1. amorphous HfO2 on amorphous InGaZnO4, Hf atom (bonded to 6 O at 2.00 to 2.20 Å; 2.5 Å from the defect's centre; 4.9 Å into the amorphous HfO2 from the interface) at an O vacancy (charge +2; 3.3 Å into the amorphous HfO2 from the interface) in a stack: HSE06 (remark: one small model of the interface) intrinsic-atomic-orbital (IAO) charge of Hf (ground state) 1.56 e
2. amorphous HfO2 on amorphous SiO2, Hf atom (bonded to 6 O at 1.92 to 2.58 Å; 2.2 Å from the defect's centre; 4.7 Å into the amorphous HfO2 from the other interface) at an O vacancy (charge +2; 5.5 Å into the amorphous HfO2 from the interface) in a stack: HSE06 (remark: one small model of the interface) intrinsic-atomic-orbital (IAO) charge of Hf (ground state) 1.55 e